Simulation summary

## hydrogen-terminated Si(001)-2×1 surface, reaction GaCH3(g) + H* → GaH(CH3)* (insertion in a surface bond) at a surface Si atom, calculated in a cell of 2.36 square nanometers
transition-state theory on HSE06-D3(BJ)//r²SCAN+rVV10 with a ωB97M-V cluster correction results
remark: not checked against measurements
log10 of the pseudo-first-order rate constant (s⁻¹) for reaction of a free site with the gas at 1 Torr and 400 °C: -1.7
log10 of the pseudo-first-order rate constant (s⁻¹) for reaction of a free site with the gas at 1 Torr and 600 °C: -0.7
log10 of the pseudo-first-order rate constant (s⁻¹) for reaction of a free site with the gas at 1 Torr and 800 °C: -0.1
log10 of the pseudo-first-order rate constant (s⁻¹) for reaction of a free site with the gas at 1 Torr and 1000 °C: 0.4
log10(k/s⁻¹) from the adsorbed state at 400 °C: 4.9
log10(k/s⁻¹) from the adsorbed state at 600 °C: 6.4

## clean Ru(0001), tetrakis(dimethylamido)hafnium adsorbed on a full inhibitor layer of methanesulfonic acid (bound by MeSO3H → CH3SO3* + ½ H2; 5.7 per nm²), 1.57 nm² slab cell, gas phase at 10 Pa
transition-state theory on optB88-vdW//r²SCAN+rVV10 results
remark: not checked against measurements; with estimated vibrations
log10 of the equilibrium fractional coverage by the intact molecule at 250 °C, ignoring reactions: -7.8

## ordered Ge₀.₂₅Si₀.₇₅ [#115], Li_Si defect, at the 2g position of the ordered alloy, a site surrounded by 2 Si and 2 Ge atoms at 2.38 Å on average
HSE06 results
remark: a charge may not be stable; this method missed its lab check on levels
zero-phonon line energy E_ZPL for capture of a hole by the defect with charge -1: 0.61 eV
E_rel (h⁺ capture at q = -1): 0.20 eV
average phonon energy for hole capture in charge state -1: 30 meV
Huang–Rhys factor S (lower bound, hole capture, q = -1): 6.7
crossing-point barrier for nonradiative multiphonon hole capture by the center in charge state -1: 0.20 eV
Eem (radiative h⁺ capture, initial charge -1): 0.41 eV

## layered hexagonal (held flat) Al0.67Sc0.33N with B on 8.33% of the cation sites, clamped to the wurtzite phase's (0001) plane at +2% biaxial strain, one quasi-random Al28Sc16B4N48 cell
PBEsol results
remark: not checked against measurements
a-axis lattice constant: 3.317 Å
lattice constant c: 4.460 Å

## a vacancy of S in free-standing monolayer 1T-ZrS2
HSE06 results
remark: a shallow level, mostly set by the cell's size; depends on the cell's size; such values missed their lab check
(2+/+) CTL above the VBM: 1.50 eV
(2+/+) CTL below the CBM: 0.55 eV
defect level ε(+2/+1) with respect to the vacuum level: -5.61 eV
(+/0) CTL above the VBM: 1.81 eV
(+/0) CTL below the CBM: 0.24 eV
defect level ε(+1/0) with respect to the vacuum level: -5.30 eV

## MoO2Cl2 adsorbed on bare monoclinic HfO2(-111), coverage 0.76 per nm², intact
RPA+rSE@PBEsol//r²SCAN+rVV10 results
remark: not checked against measurements
E_ads (negative for stable adsorption): -3.25 eV

## arsenic-doped 2H-WS₂ (P63/mmc) at a doping level of 3.7×10²⁰ atoms/cm³ (1% S-site substitution), layered bulk, neutral dopants in a periodic supercell, undoped r2SCAN+rVV10 lattice parameters, without SOC
LAK on r²SCAN+rVV10 geometries results
remark: the same calculation in HSE06 missed its lab check
calculated band gap change of the undoped host at the same hole concentration in a jellium background: 0.002 eV
optical effective mass of the undoped host with the same number of holes in a jellium background: 0.693 m₀
unscreened plasma frequency ħω_p (undoped host, same hole density, compensating jellium): 0.856 eV

## hydroxylated bixbyite In2O3(111), with 3.4 bridging OH per nm², reaction O-H* + HfCl4 → O-HfCl3* + HCl (first ligand exchange), 1.78 nm² cell
r²SCAN+rVV10 results
remark: the saddle may be that of another motion
transition-state Bader charge of the reacting H atom: 0.34 e
transition-state Bader charge of the reacting Hf atom: 2.48 e
transition-state Bader charge of the reacting Cl atom: -0.32 e

## OH-terminated amorphous SiO₂ (4.1 OH nm⁻²), reaction Mo(CO)6 → Mo(CO)5* + CO at a full inhibitor layer of benzotriazole (bound by benzotriazole + OH* → C6H4N3* + H2O; 2.1 per nm²), 1.45 nm² slab cell, gas phase at 10 Pa
transition-state theory on optB88-vdW//r²SCAN+rVV10 results
remark: not checked against measurements; one patch of a glass that a learned potential made; the slab has a lower form; with estimated vibrations
log10 of the site-normalized net reaction rate in s⁻¹ at 150 °C, with competing channels neglected: -7.1
log10 of the site-normalized net reaction rate in s⁻¹ at 250 °C, with competing channels neglected: -5.8
log10 of the site-normalized net reaction rate in s⁻¹ at 350 °C, with competing channels neglected: -4.9

## CF₃CO on CO-precovered Rh(111) (4.0 CO/nm²), 1.01 nm² of surface per periodic cell
r²SCAN+rVV10//rev-vdW-DF2 results
remark: the same calculation in rev-vdW-DF2 missed its lab check on clean surfaces; the slab's lower magnetic state isn't used
E_f (vs. H₂O(g), CH₄(g), HF(g), H₂(g)): 3.78 eV
coverage-induced change in adsorption energy from the clean surface (positive if weaker): 0.09 eV

## wurtzite AlN, N_Al defect, charge +1, spin 1/2, about Cs symmetry, nucleus: N with 3 Al at 1.81 to 1.82 Å, 2.53 Å from the atom with the most spin
HSE06 results
p-projected spin magnetization within the atom's PAW sphere: 0.063 electrons

## BPSG (Si₂₈B₆P₄O₇₅ model, Si:B:P = 14:3:2), one CO molecule, at one cell's bottleneck, in a ring of 5 Si, 1 B, 1 P and 7 O atoms, centred 2.26 Å from the nearest atom of the undisturbed glass, closest contact C to B 2.58 Å, at the transition state
r²SCAN+rVV10 results
remark: the glass is a bond-switching model
overall charge on the molecule by Bader partitioning: -0.01 e
molecular bond length d: 1.139 Å
max. glass-atom displacement: 0.46 Å
strain energy of the glass network: 0.31 eV

## 4H-polytype SiC, (0001̄) surface with bilayer steps, remaining dangling bonds terminated by H, reaction B(CH3)3(g) → B(CH3)2* + CH3* (dissociative adsorption) at two neighbouring atoms of a step's edge (bare Si and bare Si), cell cross-section 2.62 nm² parallel to the surface
r²SCAN+rVV10 results
length of the newly formed B-Si bond in the product: 2.05 Å
length of the newly formed C-Si bond in the product: 1.89 Å

## amorphous InGaO_x (In/Ga = 3/1), O atom (bonded to 1 In and 2 Ga; 3.07 Å from the defect) at interstitial H (charge -1; as a hydroxyl; nearest metals In at 2.7 Å, In at 2.7 Å, In at 2.7 Å, Ga at 2.8 Å and In at 3.2 Å)
HSE06 on r²SCAN geometries results
remark: such values missed their lab check; a learned potential made the glass; metals trap two of the electrons, and in HSE06 such forms are almost never as stable as charge +1; includes a lasting rearrangement of the glass
oxygen-17 quadrupolar coupling C_Q: 5.24 MHz

## InGaZnO₄ quenched into the amorphous state at 3 K ps⁻¹, O atom (bonded to 2 In and 2 Zn; 3.94 Å from the defect) at interstitial H (charge +1; as a hydroxyl; nearest metals Ga at 2.3 Å, In at 2.5 Å, In at 2.8 Å, In at 3.1 Å and Zn at 3.2 Å)
HSE06 on r²SCAN geometries results
remark: such values missed their lab check; a learned potential made the glass
oxygen-17 quadrupolar coupling C_Q: 1.99 MHz

## clean Mo(110), surface Mo atom (bonded to 10 Mo, and to N of the adsorbate; 0.2 Å above the adsorbate-free surface's top heavy atom; one of 3 alike) beside intact adsorbed Zr(NMe2)4, θ = 0.89 nm⁻²
r²SCAN+rVV10 results
shortest Mo-Mo bond distance: 2.72 Å
longest Mo-Mo bond distance: 3.22 Å
d(Mo–N_ads): 2.31 Å